According to GGA-PBEsol, ScNbRuFe [P4mm] has a density of states within about 0.4 eV of the Fermi level of 0.508 states/eV per atom and a spin polarisation near the Fermi level of 14.21 %.
According to DFT-LDA, CoPtPdNi [Pmmm] has a density of states within about 0.4 eV of the Fermi level of 1.499 states/eV per atom, a spin polarisation near the Fermi level of -57.30 % and a largest spin moment on one atom of 1.919 μB.
According to WC, CoPtNi [P3m1] has a density of states within about 0.4 eV of the Fermi level of 1.170 states/eV per atom, a spin polarisation near the Fermi level of -62.07 % and a largest spin moment on one atom of 1.830 μB.
According to GGA-PBE, ZrPdSi₂ [Pmn2₁] has a density of states within about 0.4 eV of the Fermi level of 0.320 states/eV per atom.